Computed values

crystal, symmetry, functional, result, experimental value
trigonal Ra2CaF6, P-3, DFT-r2SCAN, density 6.41 g/cm³; energy above competing phases 30 meV/atom; cohesive energy 5.24 eV/atom, -
DyScGa6, Fm-3m, BEEF-vdW, density 6.90 g/cm³; states at Fermi level 0.46 per eV per atom, -
Heusler Rh2ZrSn, Fm-3m, DFT-r2SCAN, density 10.12 g/cm³; energy above competing phases 46 meV/atom; cohesive energy 5.75 eV/atom; states at Fermi level 0.82 per eV per atom, -
LiYF4, I41/a, r2SCAN+rVV10, density 4.05 g/cm³; energy above competing phases 1 meV/atom; cohesive energy 5.68 eV/atom, density = 3.99 g/cm³ (scheelite)